Calculated properties

## ordered Hf0.6Zr0.4S0.4Se1.6 in Cm, #8, freestanding sheet, 2-layer-thick film
r2SCAN+rVV10 results
electron affinity: 5.13 eV

## Al4PAs3 in P3m1, (11-20) surface, 6.0 Å film
r2SCAN+rVV10 results
electron affinity: 4.38 eV

## MgSnBi2 in I-42d, (110) surface, 7.1 Å film
PBEsol+D3(BJ) results
electron affinity: 4.25 eV

## As2S2Se, Zn substituting for As (site 2 of 2) in a sheet, 1 in 8
HISS results
electron affinity: 5.46 eV

## ordered Mg0.5Cd0.5S0.5Se0.5 (100) surface in Pmn21, #31, slab thickness = 10.4 Å
r2SCAN+D3(BJ) results
electron affinity: 3.62 eV

## NaGeBiTe3 (11-20) surface in P3m1, #156, slab thickness = 6.5 Å
HSE06 results
electron affinity: 3.91 eV

## Al2BP2As in I-4m2, (100) surface, 7.3 Å film
r2SCAN results
electron affinity: 4.74 eV

## ScIrO4 (001) surface in P21/c, #14, slab thickness = 7.0 Å
optPBE-vdW results
electron affinity: 5.87 eV